First-principles data

Calculations on a neutral Ar atom interacting with a neutral V atom in vacuum (lowest electronic state found, relative to the separate atoms) with scalar-relativistic PBE0 (remark: not checked against measurements) yield an E_int at R = 0.2 Å of 7984.2 eV, an E_int at R = 0.25 Å of 5094.2 eV, an E_int at R = 0.3 Å of 3347.2 eV, an E_int at R = 0.35 Å of 2289.1 eV, an E_int at R = 0.4 Å of 1615.1 eV and an E_int at R = 0.45 Å of 1168.6 eV.

With scalar-relativistic CCSD(T), we obtain for a neutral Rb atom interacting with a neutral Rh atom in vacuum (lowest electronic state found, relative to the separate atoms) (remark: not checked against measurements) an E_int at R = 0.45 Å of 3417.9 eV, an E_int at R = 0.5 Å of 2444.9 eV, an E_int at R = 0.6 Å of 1360.4 eV, an E_int at R = 0.7 Å of 816.9 eV, an E_int at R = 0.8 Å of 503.4 eV and an E_int at R = 0.9 Å of 307.7 eV.

Calculations on an isolated pair of neutral In and Ba atoms (lowest electronic state found, relative to the separate atoms) with scalar-relativistic MP2 (remark: not checked against measurements) yield an E_int at R = 1.6 Å of 32.13 eV, an E_int at R = 1.8 Å of 16.34 eV, an E_int at R = 2 Å of 8.332 eV, an E_int at R = 2.2 Å of 4.216 eV, an E_int at R = 2.4 Å of 1.903 eV and an E_int at R = 2.6 Å of 0.605 eV.

Calculations on a neutral Br atom interacting with a neutral Ir atom in vacuum (lowest electronic state found, relative to the separate atoms) with scalar-relativistic PBE0 (remark: not checked against measurements; lacks spin-orbit coupling, which matters here) yield an E_int at R = 1.8 Å of 0.953 eV, an E_int at R = 2 Å of -2.114 eV and an E_int at R = 2.2 Å of -3.091 eV.

With scalar-relativistic r2SCAN, we obtain for an isolated pair of neutral P and Kr atoms (lowest electronic state found, relative to the separate atoms) (remark: not checked against measurements) an E_int at R = 1.1 Å of 77.07 eV, an E_int at R = 1.2 Å of 51.93 eV, an E_int at R = 1.3 Å of 34.81 eV, an E_int at R = 1.4 Å of 23.34 eV, an E_int at R = 1.5 Å of 15.74 eV and an E_int at R = 1.6 Å of 10.72 eV.

With scalar-relativistic ωB97M-V, we obtain for an isolated neutral Ge–Ge atom pair (lowest electronic state found, relative to the separate atoms) (remark: not checked against measurements) an E_int at R = 0.25 Å of 10404.3 eV, an E_int at R = 0.3 Å of 6850.8 eV, an E_int at R = 0.35 Å of 4514.8 eV, an E_int at R = 0.4 Å of 3101.6 eV, an E_int at R = 0.45 Å of 2223.8 eV and an E_int at R = 0.5 Å of 1623.1 eV.

Calculations on an isolated pair of neutral Ba and Tl atoms (lowest electronic state found, relative to the separate atoms) with scalar-relativistic Hartree-Fock (remark: not checked against measurements; lacks spin-orbit coupling, which matters here) yield an E_int at R = 1.2 Å of 167.7 eV, an E_int at R = 1.3 Å of 114.0 eV, an E_int at R = 1.4 Å of 79.07 eV, an E_int at R = 1.5 Å of 55.77 eV, an E_int at R = 1.6 Å of 39.88 eV and an E_int at R = 1.8 Å of 20.92 eV.

With scalar-relativistic r2SCAN, we obtain for a neutral Mg atom interacting with a neutral Hg atom in vacuum (lowest electronic state found, relative to the separate atoms) (remark: not checked against measurements) an E_int at R = 1.2 Å of 53.72 eV, an E_int at R = 1.3 Å of 35.95 eV, an E_int at R = 1.4 Å of 24.50 eV, an E_int at R = 1.5 Å of 16.96 eV, an E_int at R = 1.6 Å of 11.83 eV and an E_int at R = 1.8 Å of 5.787 eV.

With scalar-relativistic CCSD(T), we obtain for a neutral Sn atom interacting with a neutral Ir atom in vacuum (lowest electronic state found, relative to the separate atoms) (remark: not checked against measurements; lacks spin-orbit coupling, which matters here) an E_int at R = 1.8 Å of 5.138 eV, an E_int at R = 2 Å of -1.119 eV and an E_int at R = 2.2 Å of -3.250 eV.

Calculations on a neutral H atom interacting with a neutral Re atom in vacuum (lowest electronic state found, relative to the separate atoms) with scalar-relativistic r2SCAN (remark: not checked against measurements) yield an E_int at R = 0.07 Å of 8175.5 eV, an E_int at R = 0.1 Å of 4657.7 eV, an E_int at R = 0.125 Å of 3190.7 eV, an E_int at R = 0.15 Å of 2286.6 eV, an E_int at R = 0.2 Å of 1272.1 eV and an E_int at R = 0.25 Å of 771.9 eV.

With scalar-relativistic PBE0, we obtain for an isolated pair of neutral Ar and Pt atoms (lowest electronic state found, relative to the separate atoms) (remark: not checked against measurements; lacks spin-orbit coupling, which matters here) an E_int at R = 2.8 Å of 0.054 eV.

Calculations on a neutral Zn atom interacting with a neutral Sb atom in vacuum (lowest electronic state found, relative to the separate atoms) with scalar-relativistic PBE0 (remark: not checked against measurements) yield an E_int at R = 0.3 Å of 9366.8 eV, an E_int at R = 0.35 Å of 6286.3 eV, an E_int at R = 0.4 Å of 4420.5 eV, an E_int at R = 0.45 Å of 3149.0 eV, an E_int at R = 0.5 Å of 2240.1 eV and an E_int at R = 0.6 Å of 1215.0 eV.

Calculations on an isolated pair of neutral Cl and V atoms (lowest electronic state found, relative to the separate atoms) with scalar-relativistic Hartree-Fock (remark: not checked against measurements) yield an E_int at R = 1.8 Å of -0.189 eV and an E_int at R = 2 Å of -2.578 eV.

Calculations on a neutral P atom interacting with a neutral V atom in vacuum (lowest electronic state found, relative to the separate atoms) with scalar-relativistic PBE0 (remark: not checked against measurements) yield an E_int at R = 1.6 Å of 1.714 eV, an E_int at R = 1.8 Å of -1.482 eV and an E_int at R = 2 Å of -2.490 eV.

With scalar-relativistic ωB97M-V, we obtain for an isolated pair of neutral He and Ir atoms (lowest electronic state found, relative to the separate atoms) (remark: not checked against measurements) an E_int at R = 0.1 Å of 9431.1 eV, an E_int at R = 0.125 Å of 6433.6 eV, an E_int at R = 0.15 Å of 4584.1 eV, an E_int at R = 0.2 Å of 2534.9 eV, an E_int at R = 0.25 Å of 1543.3 eV and an E_int at R = 0.3 Å of 1011.8 eV.

Calculations on an isolated pair of neutral V and Ta atoms (lowest electronic state found, relative to the separate atoms) with scalar-relativistic ωB97M-V (remark: not checked against measurements) yield an E_int at R = 0.3 Å of 9354.7 eV, an E_int at R = 0.35 Å of 6228.1 eV, an E_int at R = 0.4 Å of 4237.1 eV, an E_int at R = 0.45 Å of 2945.2 eV, an E_int at R = 0.5 Å of 2100.6 eV and an E_int at R = 0.6 Å of 1137.8 eV.